Computed values

| Compound | Case | Method | Remark | Result |
|---|---|---|---|---|
| V-substituted orthorhombic Pca2_1 HfO2 (V on 12.5% of cation sites) compensated by vacancies on 3.12% of cation sites | zero stress, single Hf27V4O64 SQS cell, homogeneous polarization switching with polar and spacer layers interchanged | HSE06 on r2SCAN+rVV10 geometries | - | computed E_gap (at the transition state) 2.9 eV |
| vacancy-compensated Al-doped Pca2₁ ZrO2, Al on 6.25% of cation sites and vacancies on 1.56% of O sites | (111) film, -1% biaxial strain, one Zr30Al2O63 SQS | HSE06 on r2SCAN+rVV10 geometries | not checked against measurements; the polar phase is strongly distorted | computed E_gap (counting any defect levels) 5.2 eV |
| La-doped m-Hf0.5Zr0.5O2 (P21/c), 12.5 cat% La, with 3.12% compensating O vacancies | no applied stress, one SQS realization with cell contents Hf14Zr14La4O62 | LDA | not checked against measurements | computed E_gap (counting any defect levels) 3.6 eV |
| Sc,Nb co-doped antipolar orthorhombic Pbca HfO2 with 12.5% Sc and 12.5% Nb on the cation sites | no applied stress, one SQS realization with cell contents Hf24Sc4Nb4O64 | PBEsol | not checked against measurements | computed E_gap (counting any defect levels) 3.0 eV |